Simulation summary

[WC] FeAl₃Si₂ [Pbcn]: DOS near E_F (about ±0.4 eV) = 0.258 states/eV per atom
[DFT-r2SCAN] ordered CaAgAl₁.₅Ga₁.₅ [C2]: DOS near E_F (about ±0.4 eV) = 0.308 states/eV per atom
[DFT-r2SCAN] WRh2Co [Ama2], neutral W-on-Co antisite, 32-atom cell: DOS near E_F (about ±0.4 eV) = 0.613 states/eV per atom, spin polarization around the Fermi energy = -6.67 %, max. atomic spin moment m_s = 1.558 μB
[DFT-PBEsol] Sr₃Mg₄Au₄ [Immm]: DOS near E_F (about ±0.4 eV) = 0.485 states/eV per atom
[LDA (VWN)] MgFe₆P₄ [P6̄m2]: DOS near E_F (about ±0.4 eV) = 1.048 states/eV per atom
[DFT-PBEsol] Ag₆InGa₈ [R3̄], In_Ga× (10-fold site), 30-atom simulation cell (remark: doubtful): DOS near E_F (about ±0.4 eV) = 0.275 states/eV per atom
[DFT-r2SCAN] Nb₂CN [P6̄m2]: DOS near E_F (about ±0.4 eV) = 0.381 states/eV per atom
[DFT-r2SCAN] Hf₃Ta₄C₇ [P1], V_C× (site 5 of 7), 42-atom simulation cell: DOS near E_F (about ±0.4 eV) = 0.254 states/eV per atom
[HSE12s] Hf2CoSi2 [C2/m]: DOS near E_F (about ±0.4 eV) = 0.439 states/eV per atom
[r²SCAN+rVV10] CoVS₃ [P2₁/m], Vac_S× (4-fold site), 30-atom simulation cell (remark: doubtful): DOS near E_F (about ±0.4 eV) = 0.400 states/eV per atom, spin polarization around the Fermi energy = 48.81 %, net μ_spin per cell = 11.99 μB, max. atomic spin moment m_s = 1.552 μB
[DFT-PBEsol] Si₈C₅Ge₃ [Cm] (remark: doubtful: it relaxed to a cell whose proportions differ from the given one's by over 8%): DOS near E_F (about ±0.4 eV) = 0.150 states/eV per atom
[DFT-PBEsol] Ba₅InGa₂ [I4/mcm], Oᵢ×, 32-atom simulation cell (remark: doubtful: it relaxed to a cell whose proportions differ from the given one's by over 8%): DOS near E_F (about ±0.4 eV) = 1.091 states/eV per atom